Computed values

Task: estimate the r²SCAN+rVV10 result for AlMe2Cl adsorbed on bare Cu2O(111) (coverage 0.81 per nm², intact) (remark: the surface is metastable, as it has a lower form; at best metastable, as a reacted form is lower in r2SCAN+rVV10).
Answer: shortest bond from adsorbate Cl to surface Cu 2.20 Å, shortest bond from adsorbate C to surface Cu 2.07 Å, shortest bond from adsorbate H to surface Cu 1.80 Å, shortest bond from adsorbate Al to surface O 1.78 Å, largest change in Al-Cl bond length on adsorption 0.211 Å and largest change in Al-C bond length on adsorption 0.114 Å

Task: estimate the r²SCAN+rVV10 result for the HCl adsorption complex on clean Cu(111) (molecular adsorption, coverage 1.14 nm⁻²).
Answer: shortest bond from adsorbate Cl to surface Cu 2.87 Å and largest change in Cl-H bond length on adsorption 0.015 Å